First-principles data

| Crystal | Space group | Case | Theory | Remark | Result |
|---|---|---|---|---|---|
| ordered Mg0.5Hg0.5O | #166 | - | r2SCAN+D3(BJ) | - | ΔHf -1.73 eV atom⁻¹ |
| HfCl2IBr | Pc | - | rVV10 | doubtful | electron effective mass m* 1.95 m₀ |
| ordered AlP0.2Sb0.8 | #160 | pressure: 1.5 GPa | HSE06 | - | calculated direct band gap 0.970 eV |
| Ta2WNb3 | #38 | - | rVV10 | - | electronic DOS in a window of about ±0.2 eV centered on the Fermi energy 1.180 states/eV per atom |
| SrMgCdH6 | #149 | - | PET-OMat-S+D3(BJ) (machine-learned potential) | - | ΔHf -0.17 eV atom⁻¹ |
| FrAgO2 | Cmcm | - | r2SCAN | - | ΔHf -0.73 eV atom⁻¹ |
| ordered Cs0.25Rb0.25Li0.5I | #44 | +1% equibiaxial strain in (100) | MACE-MPA-0 (machine-learned potential) | - | V/N 43.5 Å3/atom |
| ordered Rb0.5Cs0.5ZnAs | #164 | - | PBEsol | - | V/N 28.8 Å3/atom |